r²SCAN+rVV10 predicts that C36H34N4O4 (space group P-1) has an average Bader charge of C of 0.19 e, an average Bader charge of H of 0.09 e, an average Bader charge of O of -1.20 e and an average Bader charge of N of -1.32 e.
DFT (r2SCAN) gives Pd5AgZn6 (space group Cmmm) an average Bader charge of Pd of -0.48 e, an average Bader charge of Ag of -0.19 e and an average Bader charge of Zn of 0.43 e.
DFT (r2SCAN) gives Sr2HfTaO6 (space group Fm-3m) an average Bader charge of Sr of 1.63 e, an average Bader charge of Hf of 2.54 e, an average Bader charge of Ta of 2.74 e and an average Bader charge of O of -1.42 e.
DFT (r2SCAN) predicts that LaIr₂SnP (space group P4/nmm) has an average Bader charge of La of 1.64 e, an average Bader charge of Ir of -0.91 e, an average Bader charge of Sn of 0.44 e and an average Bader charge of P of -0.28 e.